Computed values

| Formula | Symmetry | Case | Method | Remark | Result |
|---|---|---|---|---|---|
| Sr2ScNbO6 | I4/m | +3% uniaxial strain along [100] | GGA-PBEsol | - | energy relative to the unstrained structure 7.170 meV atom⁻¹; longitudinal stress in uniaxial tension (+) or compression (−) 6.111 GPa |
| fcc Ti | - | -1.5% biaxial strain in the (110) plane | GFN1-xTB (tight binding) | - | energy relative to the unstrained structure 6.219 meV atom⁻¹; average in-plane stress (σxx + σyy)/2 (tensile > 0) -3.921 GPa |
| VNiCu | Imm2 | +1.5% uniaxial strain along [001] | r²SCAN | doubtful: it includes the strain energy of another functional's geometry | energy relative to the unstrained structure 1.347 meV atom⁻¹ |
| B2 RuAl | Pm-3m | -1.2% uniaxial strain along [001] | SevenNet-l3i5 (machine-learned potential) | - | energy relative to the unstrained structure 1.501 meV atom⁻¹; longitudinal stress in uniaxial tension (+) or compression (−) -2.970 GPa |